Calculated properties

LiIn2NpCl6 (C2/m, no. 12) was studied in r2SCAN+U, where its electrons per atom (filled shells, In 5s) equals 1.9, its band centre from the valence band top (filled shells, In 5s) equals -2.73 eV, its electrons per atom (filled shells, In 5p) equals 0.6, its electrons per atom (filled shells, Np 6d) equals 1.7, its electrons per atom (filled shells, Np 5f) equals 4.2 and its band centre from the valence band top (filled shells, Np 5f) equals -0.30 eV.
Ac5Pu2S12 (C2/m, no. 12) was studied in r2SCAN+rVV10, where its electrons per atom (filled shells, Ac 6d) equals 1.7, its electrons per atom (filled shells, Ac 5f) equals 0.5, its band centre from the valence band top (filled shells, Ac 5f) equals -2.38 eV, its electrons per atom (filled shells, Pu 6d) equals 2.5, its electrons per atom (filled shells, Pu 5f) equals 5.0 and its band centre from the valence band top (filled shells, Pu 5f) equals -1.35 eV.
Y3AgAl3 (C2/m, no. 12) was studied in r²SCAN, where its electrons per atom (filled shells, Y 4d) equals 2.0, its band centre from the Fermi level (filled shells, Y 4d) equals -1.47 eV, its electrons per atom (filled shells, Ag 4d) equals 9.7, its band centre from the Fermi level (filled shells, Ag 4d) equals -5.35 eV, its electrons per atom (filled shells, Al 3p) equals 2.5 and its band centre from the Fermi level (filled shells, Al 3p) equals -1.81 eV.
Within r²SCAN, InP3 (R-3m) is found to have an electrons per atom (filled shells, In 5s) of 1.1, a band centre from the Fermi level (filled shells, In 5s) of -5.58 eV, an electrons per atom (filled shells, In 5p) of 1.7, an electrons per atom (filled shells, P 3p) of 3.4 and a band centre from the Fermi level (filled shells, P 3p) of -3.63 eV.
C10H10N8Ni (P-1, no. 2) was studied in r2SCAN+rVV10, where its electrons per atom (filled shells, Ni 3d) equals 8.3, its band centre from the valence band top (filled shells, Ni 3d) equals -1.73 eV, its electrons per atom (filled shells, C 2p) equals 2.9, its band centre from the valence band top (filled shells, C 2p) equals -5.78 eV, its electrons per atom (filled shells, N 2p) equals 3.3 and its band centre from the valence band top (filled shells, N 2p) equals -5.08 eV.
CaIrGaAl (C2/m, no. 12) was studied in r²SCAN, where its electrons per atom (filled shells, Ir 5d) equals 8.3, its band centre from the Fermi level (filled shells, Ir 5d) equals -2.78 eV, its electrons per atom (filled shells, Ga 4s) equals 1.3, its band centre from the Fermi level (filled shells, Ga 4s) equals -6.50 eV, its electrons per atom (filled shells, Ga 4p) equals 2.4 and its band centre from the Fermi level (filled shells, Ga 4p) equals -3.00 eV.
Within r²SCAN, SrCoAl4 (Pmma, no. 51) is found to have an electrons per atom (filled shells, Co 3d) of 8.1, a band centre from the Fermi level (filled shells, Co 3d) of -1.63 eV, an electrons per atom (filled shells, Al 3p) of 2.3 and a band centre from the Fermi level (filled shells, Al 3p) of -3.01 eV.
LiHCl2 (Cm, no. 8) was studied in r2SCAN+rVV10, where its electrons per atom (filled shells, H 1s) equals 0.4, its band centre from the valence band top (filled shells, H 1s) equals -4.76 eV, its electrons per atom (filled shells, Cl 3p) equals 5.6 and its band centre from the valence band top (filled shells, Cl 3p) equals -1.11 eV.
C4H10Al3FNO13P3 (P-1) was studied in r2SCAN+rVV10, where its electrons per atom (filled shells, N 2p) equals 3.6, its band centre from the valence band top (filled shells, N 2p) equals -7.16 eV, its electrons per atom (filled shells, H 1s) equals 0.6, its band centre from the valence band top (filled shells, H 1s) equals -5.27 eV, its electrons per atom (filled shells, Al 3p) equals 0.7 and its band centre from the valence band top (filled shells, Al 3p) equals -5.35 eV.
anti-CdI2-type Ta2C was studied in r²SCAN, where its electrons per atom (filled shells, Ta 5d) equals 3.8, its band centre from the Fermi level (filled shells, Ta 5d) equals -3.15 eV, its electrons per atom (filled shells, C 2p) equals 3.3 and its band centre from the Fermi level (filled shells, C 2p) equals -4.96 eV.
Within r²SCAN, La2Ni3AuGe4 (P-4m2, no. 115) is found to have an electrons per atom (filled shells, La 5d) of 2.3, a band centre from the Fermi level (filled shells, La 5d) of -2.78 eV, an electrons per atom (filled shells, La 4f) of 0.2, a band centre from the Fermi level (filled shells, La 4f) of -1.91 eV, an electrons per atom (filled shells, Ni 3d) of 8.9 and a band centre from the Fermi level (filled shells, Ni 3d) of -1.90 eV.
CuRhS2 (P21/m, no. 11) was studied in r²SCAN, where its electrons per atom (filled shells, Cu 3d) equals 9.7, its band centre from the valence band top (filled shells, Cu 3d) equals -1.99 eV, its electrons per atom (filled shells, Rh 4d) equals 7.8, its band centre from the valence band top (filled shells, Rh 4d) equals -2.50 eV, its electrons per atom (filled shells, S 3p) equals 4.5 and its band centre from the valence band top (filled shells, S 3p) equals -3.80 eV.
Sr2VMoO6 (Cmme, no. 67) was studied in r2SCAN+U, where its electrons per atom (filled shells, V 3d) equals 3.0, its band centre from the valence band top (filled shells, V 3d) equals -3.98 eV, its electrons per atom (filled shells, Mo 4d) equals 3.8, its band centre from the valence band top (filled shells, Mo 4d) equals -4.71 eV, its electrons per atom (filled shells, O 2p) equals 5.1 and its band centre from the valence band top (filled shells, O 2p) equals -4.28 eV.
Ba2TiVO6 (I4/mmm, no. 139) was studied in r2SCAN+U, where its electrons per atom (filled shells, O 2p) equals 5.1 and its band centre from the valence band top (filled shells, O 2p) equals -3.03 eV.
Within r²SCAN, half-Heusler MnCuSb is found to have an electrons per atom (filled shells, Sb 5p) of 4.2 and a band centre from the Fermi level (filled shells, Sb 5p) of -3.81 eV.
SrRhPt (Imma, no. 74) was studied in r²SCAN, where its electrons per atom (filled shells, Rh 4d) equals 8.6, its band centre from the Fermi level (filled shells, Rh 4d) equals -1.86 eV, its electrons per atom (filled shells, Pt 5d) equals 9.1 and its band centre from the Fermi level (filled shells, Pt 5d) equals -3.16 eV.
TlCrP2O7 (P21/c, no. 14) was studied in r2SCAN+U, where its electrons per atom (filled shells, Tl 6s) equals 1.9, its band centre from the valence band top (filled shells, Tl 6s) equals -2.36 eV, its electrons per atom (filled shells, Tl 6p) equals 0.4, its band centre from the valence band top (filled shells, Tl 6p) equals -3.39 eV, its electrons per atom (filled shells, Cr 3d) equals 4.0 and its band centre from the valence band top (filled shells, Cr 3d) equals -2.15 eV.
SrNiRhGe2 (I-4m2, no. 119) was studied in r²SCAN, where its electrons per atom (filled shells, Ge 4p) equals 3.1 and its band centre from the Fermi level (filled shells, Ge 4p) equals -3.28 eV.
FeSb3(PO4)6 (R3, no. 146) was studied in r2SCAN+U, where its electrons per atom (filled shells, P 3p) equals 1.1, its band centre from the valence band top (filled shells, P 3p) equals -5.33 eV, its electrons per atom (filled shells, O 2p) equals 5.1 and its band centre from the valence band top (filled shells, O 2p) equals -2.98 eV.
C10H18N4O6 (P-1, no. 2) was studied in r2SCAN+rVV10, where its electrons per atom (filled shells, C 2p) equals 2.4, its band centre from the valence band top (filled shells, C 2p) equals -5.47 eV, its electrons per atom (filled shells, H 1s) equals 0.6, its band centre from the valence band top (filled shells, H 1s) equals -6.01 eV, its electrons per atom (filled shells, O 2p) equals 4.7 and its band centre from the valence band top (filled shells, O 2p) equals -3.80 eV.
Within r2SCAN+rVV10, C10H12N4O5 (P-1, no. 2) is found to have an electrons per atom (filled shells, C 2p) of 2.5, a band centre from the valence band top (filled shells, C 2p) of -5.04 eV, an electrons per atom (filled shells, H 1s) of 0.6, a band centre from the valence band top (filled shells, H 1s) of -6.68 eV, an electrons per atom (filled shells, O 2p) of 4.8 and a band centre from the valence band top (filled shells, O 2p) of -2.65 eV.
Within r²SCAN, Ca3Ga2As4 (C2/c) is found to have an electrons per atom (filled shells, Ga 4s) of 1.0, a band centre from the valence band top (filled shells, Ga 4s) of -7.60 eV, an electrons per atom (filled shells, Ga 4p) of 2.0, an electrons per atom (filled shells, As 4s) of 1.6, a band centre from the valence band top (filled shells, As 4s) of -10.69 eV and an electrons per atom (filled shells, As 4p) of 4.3.
Within r²SCAN, CaY4Au5 (P4/mmm, no. 123) is found to have an electrons per atom (filled shells, Y 4d) of 2.2, a band centre from the Fermi level (filled shells, Y 4d) of -2.63 eV, an electrons per atom (filled shells, Au 5d) of 9.6 and a band centre from the Fermi level (filled shells, Au 5d) of -4.97 eV.
Within r2SCAN+U, Cu3Cr(PO4)4 (Pm, no. 6) is found to have an electrons per atom (filled shells, Cu 3d) of 9.1, a band centre from the valence band top (filled shells, Cu 3d) of -3.67 eV, an electrons per atom (filled shells, Cr 3d) of 3.9, a band centre from the valence band top (filled shells, Cr 3d) of -3.33 eV, an electrons per atom (filled shells, P 3p) of 1.0 and a band centre from the valence band top (filled shells, P 3p) of -5.48 eV.
Within r²SCAN, Rh4Zn2SnSi (P4/mmm, no. 123) is found to have an electrons per atom (filled shells, Sn 5p) of 2.9, a band centre from the Fermi level (filled shells, Sn 5p) of -4.58 eV, an electrons per atom (filled shells, Si 3p) of 2.8 and a band centre from the Fermi level (filled shells, Si 3p) of -4.87 eV.
SrNiSn3 (Cmmm) was studied in r²SCAN, where its electrons per atom (filled shells, Ni 3d) equals 9.0, its band centre from the Fermi level (filled shells, Ni 3d) equals -1.78 eV, its electrons per atom (filled shells, Sn 5s) equals 1.5, its band centre from the Fermi level (filled shells, Sn 5s) equals -7.42 eV, its electrons per atom (filled shells, Sn 5p) equals 2.9 and its band centre from the Fermi level (filled shells, Sn 5p) equals -2.66 eV.
Within r2SCAN+rVV10, C18H13Cl2NO2 (P-1, no. 2) is found to have an electrons per atom (filled shells, N 2p) of 3.5, a band centre from the valence band top (filled shells, N 2p) of -3.51 eV, an electrons per atom (filled shells, Cl 3p) of 5.1 and a band centre from the valence band top (filled shells, Cl 3p) of -2.98 eV.
Within r²SCAN, RaGaAlO4 (P321, no. 150) is found to have an electrons per atom (filled shells, O 2p) of 5.2 and a band centre from the valence band top (filled shells, O 2p) of -1.65 eV.
Within r2SCAN+U, Li3Ni5OF11 (P1, no. 1) is found to have an electrons per atom (filled shells, Ni 3d) of 8.2, a band centre from the valence band top (filled shells, Ni 3d) of -3.28 eV, an electrons per atom (filled shells, O 2p) of 5.3, a band centre from the valence band top (filled shells, O 2p) of -1.80 eV, an electrons per atom (filled shells, F 2p) of 5.7 and a band centre from the valence band top (filled shells, F 2p) of -4.93 eV.
Within r²SCAN, TaFePt2 (P4/mmm, no. 123) is found to have an electrons per atom (filled shells, Ta 5d) of 4.0, a band centre from the Fermi level (filled shells, Ta 5d) of -3.57 eV, an electrons per atom (filled shells, Fe 3d) of 6.7, a band centre from the Fermi level (filled shells, Fe 3d) of -2.69 eV, an electrons per atom (filled shells, Pt 5d) of 8.9 and a band centre from the Fermi level (filled shells, Pt 5d) of -4.55 eV.
Within r2SCAN+rVV10, C12H14N2NiO4 (C2/c, no. 15) is found to have an electrons per atom (filled shells, N 2p) of 3.8, a band centre from the valence band top (filled shells, N 2p) of -5.52 eV, an electrons per atom (filled shells, H 1s) of 0.7, a band centre from the valence band top (filled shells, H 1s) of -6.02 eV, an electrons per atom (filled shells, Ni 3d) of 8.3 and a band centre from the valence band top (filled shells, Ni 3d) of -1.34 eV.
Sc3Ni6P5 (Pmmn, no. 59) was studied in r²SCAN, where its electrons per atom (filled shells, Sc 3d) equals 2.0, its band centre from the Fermi level (filled shells, Sc 3d) equals -2.72 eV, its electrons per atom (filled shells, Ni 3d) equals 8.9, its band centre from the Fermi level (filled shells, Ni 3d) equals -2.53 eV, its electrons per atom (filled shells, P 3p) equals 3.9 and its band centre from the Fermi level (filled shells, P 3p) equals -4.83 eV.